Simulation summary

Q: What does PET-MAD-S 1.6 (machine-learned potential) give for hexagonal tungsten carbide (-1.5% (11-20) biaxial strain)?
A: The strain energy is 11.95 meV atom⁻¹ and the half-trace of the in-plane stress tensor (compression negative) is -12.14 GPa.

Task: estimate the DFT (LDA) result for aluminum antimonide (+0.8% (110) biaxial strain).
Answer: strain energy 1.264 meV atom⁻¹ and half-trace of the in-plane stress tensor (compression negative) 0.907 GPa

Task: estimate the DFT-r2SCAN result for Al6P2AsSb3 (P3m1, trigonal) (+3% (11-20) biaxial strain, out-of-plane dimension fixed).
Answer: strain energy 22.01 meV atom⁻¹ and half-trace of the in-plane stress tensor (compression negative) 4.380 GPa

Task: estimate the DFT-PBEsol result for Ba3OS2 (P-3m1, trigonal) (+0.8% axial strain in the [1-100] direction).
Answer: strain energy 0.249 meV atom⁻¹ and uniaxial tensile stress (negative in compression) 0.358 GPa

Task: estimate the vdW-DF3-opt1 result for scheelite-type barium molybdate (-0.75% (001) biaxial strain).
Answer: strain energy 0.715 meV atom⁻¹ and half-trace of the in-plane stress tensor (compression negative) -0.848 GPa

Task: estimate the r2SCAN+D4 result for Al2GaAs2Sb (Imm2, orthorhombic) (+3.6% (010) biaxial strain, out-of-plane dimension fixed).
Answer: strain energy 31.27 meV atom⁻¹ and half-trace of the in-plane stress tensor (compression negative) 5.268 GPa

Q: What does SevenNet-l3i5 (machine-learned potential) give for cesium hexabromotungstate(V) (R-3m, rhombohedral) (+1.5% (0001) biaxial strain)?
A: The strain energy is 0.413 meV atom⁻¹ and the half-trace of the in-plane stress tensor (compression negative) is 0.107 GPa.

Q: What does PET-OMAD-S+D3(BJ) (machine-learned potential) give for TeSeO6 (R-3, rhombohedral) (uniaxially strained by +2.4% along [0001], zero transverse strain)?
A: The strain energy is 4.988 meV atom⁻¹ and the uniaxial tensile stress (negative in compression) is 6.206 GPa.